Meep, on r2SCAN with the gap of HSE06 gives CuMgInTe₃ (copper magnesium indium telluride) [#20] a 248 nm extinction ratio as a wire-grid polarizer of 45.7 dB and a wire-grid polarizer transmittance at 248 nm of 41 %.

Meep, on r2SCAN predicts that BaInO₃ (barium indium oxide) [#221] has a 248 nm extinction ratio as a wire-grid polarizer of 2.6 dB and a wire-grid polarizer transmittance at 248 nm of 86 %.

Meep, on r2SCAN gives AlZr4Se8 [F-43m] a 248 nm extinction ratio as a wire-grid polarizer of 44.7 dB and a wire-grid polarizer transmittance at 248 nm of 36 %.

Meep, on r2SCAN+rVV10 predicts that Sn₃Te₂Se [#62] (gap: own, wavelength: 248, period: 100, width: 30, height: 150) has a 248 nm extinction ratio as a wire-grid polarizer of 24.1 dB and a wire-grid polarizer transmittance at 248 nm of 50 %.

Meep, on r2SCAN predicts that Zr₂PdSb₃ (zirconium palladium antimonide) [#115] has a 248 nm extinction ratio as a wire-grid polarizer of 29.1 dB and a wire-grid polarizer transmittance at 248 nm of 51 %.

Meep, on r2SCAN+D4 predicts that Bi₄Te₂Se [#164] has a 248 nm extinction ratio as a wire-grid polarizer of 17.4 dB and a wire-grid polarizer transmittance at 248 nm of 46 %.

Meep, on r2SCAN predicts that intermetallic Mg₄ZrPd₁₅ [#123] has a 248 nm extinction ratio as a wire-grid polarizer of 20.2 dB and a wire-grid polarizer transmittance at 248 nm of 45 %.

Meep, on r2SCAN with the gap of HSE06 predicts that HoY₃N₄ (holmium yttrium nitride) [#221] has a 248 nm extinction ratio as a wire-grid polarizer of 17.0 dB and a wire-grid polarizer transmittance at 248 nm of 56 %.

Meep, on r2SCAN gives Zr₈O₃N₂ [#12] a 248 nm extinction ratio as a wire-grid polarizer of 26.1 dB and a wire-grid polarizer transmittance at 248 nm of 44 %.

Meep, on r2SCAN gives Y3RhSi3 [C2/m] a 248 nm extinction ratio as a wire-grid polarizer of 30.3 dB and a wire-grid polarizer transmittance at 248 nm of 45 %.

Meep, on r2SCAN predicts that Sc₆Ir₂O (scandium iridium oxide) [#14] has a 248 nm extinction ratio as a wire-grid polarizer of 26.2 dB and a wire-grid polarizer transmittance at 248 nm of 47 %.

Meep, on r2SCAN predicts that intermetallic SrMgBi₂ [#139] has a 248 nm extinction ratio as a wire-grid polarizer of 24.8 dB and a wire-grid polarizer transmittance at 248 nm of 50 %.

Meep, on r2SCAN+rVV10 predicts that AsSe₂ [#164] has a 248 nm extinction ratio as a wire-grid polarizer of 30.3 dB and a wire-grid polarizer transmittance at 248 nm of 59 %.

Meep, on r2SCAN with the gap of HSE06 predicts that Cu₂MgSiSe₄ [#121] has a 248 nm extinction ratio as a wire-grid polarizer of 37.5 dB and a wire-grid polarizer transmittance at 248 nm of 44 %.

Meep, on r2SCAN gives ordered GeTe₀.₅Se₀.₅ [#166] (gap: own, wavelength: 248, period: 100, width: 30, height: 150) a 248 nm extinction ratio as a wire-grid polarizer of 13.1 dB and a wire-grid polarizer transmittance at 248 nm of 45 %.

Meep, on r2SCAN predicts that intermetallic CaPdBi₂ [#129] has a 248 nm extinction ratio as a wire-grid polarizer of 21.0 dB and a wire-grid polarizer transmittance at 248 nm of 43 %.